Simulation summary

HSE03 gives Hf6ZrTiN2 (hafnium zirconium titanium nitride) (space group P4/mmm, tetragonal) (33% unlike-species pairs, P4/mmm ordering) (remark: doubtful: it includes the strain energy of another functional's geometry) a relative energy E_rel (reference: Fm-3m ordering) of -9.151 meV/atom.

BEEF-vdW predicts that Fe6NiPtN2 (iron nickel platinum nitride) (space group P4/mmm, tetragonal) (33% unlike-species pairs, P4/mmm ordering) (remark: doubtful: it includes the strain energy of another functional's geometry) has a relative energy E_rel (reference: Fm-3m ordering) of -2.123 meV/atom.

HISS gives CrAlF6 (chromium aluminum fluoride) (space group P4/mmm, tetragonal) (67% unlike-species pairs, P4/mmm ordering) (remark: doubtful: it includes the strain energy of another functional's geometry) a relative energy E_rel (reference: Fm-3m ordering) of 10.17 meV/atom.

DFT-HSE06 gives RbK2P (rubidium potassium phosphide) (space group Pm-3m, cubic) (remark: doubtful: it includes the strain energy of another functional's geometry) a relative energy E_rel (reference: Fm-3m ordering) of 221.4 meV/atom.

DFT-r2SCAN gives Ca6SnSiO2 (space group P4/mmm, tetragonal) (33% unlike-species pairs, P4/mmm ordering) a relative energy E_rel (reference: Fm-3m ordering) of -3.783 meV/atom.

PBEsol+D3 predicts that Sr2HgGe (strontium mercury germanide) (space group Pm-3m, cubic) (remark: doubtful: it includes the strain energy of another functional's geometry) has a relative energy E_rel (reference: Fm-3m ordering) of 66.14 meV/atom.

WC gives the V-Ru-Ga compound VRu2Ga (space group P42/mmc, tetragonal) (remark: doubtful: it includes the strain energy of another functional's geometry) a relative energy E_rel (reference: Fm-3m ordering) of 52.05 meV/atom.

DFT (LDA) gives the Y-Pd-Bi compound YPd2Bi (space group P4/mmm, tetragonal) (67% unlike-species pairs, P4/mmm ordering) (remark: doubtful: it includes the strain energy of another functional's geometry) a relative energy E_rel (reference: Fm-3m ordering) of 106.6 meV/atom.

DFT-r2SCAN gives Cs2CdZnF6 (space group P4/mmm) (P4/mmm order with 33% unlike pairs) a relative energy E_rel (reference: Fm-3m ordering) of 15.53 meV/atom.

DFT-PBEsol gives the Gd-Ag-In compound GdAg2In (space group Pm-3m, cubic) a relative energy E_rel (reference: Fm-3m ordering) of 159.0 meV/atom, an isotropic Poisson ratio (VRH) of 0.401, a longitudinal sound speed in the polycrystalline material of 3.210 km/s, a polycrystalline transverse sound velocity of 1.307 km/s and a θ_D from elastic constants of 158.9 K.

AM05 gives Cs2PbHgCl6 (cesium lead mercury chloride) (space group P4/mmm, tetragonal) (67% unlike-species pairs, P4/mmm ordering) (remark: doubtful: it includes the strain energy of another functional's geometry) a relative energy E_rel (reference: Fm-3m ordering) of 5.565 meV/atom.

DFT-PBEsol gives PtNiAl2 (space group P4/mmm) (P4/mmm order with 67% unlike pairs) (remark: doubtful) a relative energy E_rel (reference: Fm-3m ordering) of 35.06 meV/atom.

DFT-r2SCAN gives Ni6SiGe (space group P4/mmm) (P4/mmm order with 67% unlike pairs) a relative energy E_rel (reference: Fm-3m ordering) of -3.770 meV/atom.

AM05 predicts that magnesium hexafluorozirconate (MgZrF6) (space group P4/mmm, tetragonal) (67% unlike-species pairs, P4/mmm ordering) (remark: doubtful: it includes the strain energy of another functional's geometry) has a relative energy E_rel (reference: Fm-3m ordering) of 80.36 meV/atom.

SOGGA gives Co2MnGa (space group Pm-3m) (remark: doubtful: it includes the strain energy of another functional's geometry) a relative energy E_rel (reference: Fm-3m ordering) of 71.53 meV/atom.

SevenNet-0 (machine-learned potential) gives Ba2LuWO6 (barium lutetium tungsten oxide) (space group P4/mmm, tetragonal) (67% unlike-species pairs, P4/mmm ordering) a relative energy E_rel (reference: Fm-3m ordering) of 33.33 meV/atom.

RPA@PBEsol gives the Ta-Cr-Fe compound Ta2CrFe (space group P4/mmm, tetragonal) (remark: doubtful: it includes the strain energy of another functional's geometry) a relative energy E_rel (reference: Fm-3m ordering) of 6.777 meV/atom.

DFT-r2SCAN predicts that Co2FeSi (cobalt iron silicide) (space group Pm-3m, cubic) (remark: doubtful: it includes the strain energy of another functional's geometry) has a relative energy E_rel (reference: Fm-3m ordering) of 85.40 meV/atom.

mBEEF predicts that Ba2FeNbO6 (space group P4/mmm) (P4/mmm order with 67% unlike pairs) (remark: doubtful: it includes the strain energy of another functional's geometry) has a relative energy E_rel (reference: Fm-3m ordering) of 19.66 meV/atom.

DFT-r2SCAN gives Cs2LuInI6 (cesium lutetium indium iodide) (space group P4/mmm, tetragonal) (67% unlike-species pairs, P4/mmm ordering) a relative energy E_rel (reference: Fm-3m ordering) of 38.13 meV/atom.

EAM (force field) predicts that the Ti-Mo-Co compound TiMoCo6 (space group P4/mmm, tetragonal) (33% unlike-species pairs, P4/mmm ordering) has a relative energy E_rel (reference: Fm-3m ordering) of 16.29 meV/atom.

RPA@r2SCAN gives Rh2AgGe (rhodium silver germanide) (space group P4/mmm, tetragonal) (33% unlike-species pairs, P4/mmm ordering) a relative energy E_rel (reference: Fm-3m ordering) of -72.95 meV/atom.

DFT-PBEsol gives ScCo2Sn (space group P4/mmm) (P4/mmm order with 67% unlike pairs) a relative energy E_rel (reference: Fm-3m ordering) of 105.9 meV/atom.

MACE-MPA-0 (machine-learned potential) predicts that Ba2UCrO6 (space group P4/mmm) (P4/mmm order with 67% unlike pairs) has a relative energy E_rel (reference: Fm-3m ordering) of 76.32 meV/atom.

BEEF-vdW predicts that CrPt6Cu (space group P4/mmm) (P4/mmm order with 67% unlike pairs) (remark: doubtful: it includes the strain energy of another functional's geometry) has a relative energy E_rel (reference: Fm-3m ordering) of -11.29 meV/atom.

rev-vdW-DF2 predicts that Pt6CuSb (platinum copper antimonide) (space group P4/mmm, tetragonal) (33% unlike-species pairs, P4/mmm ordering) (remark: doubtful: it includes the strain energy of another functional's geometry) has a relative energy E_rel (reference: Fm-3m ordering) of -26.20 meV/atom.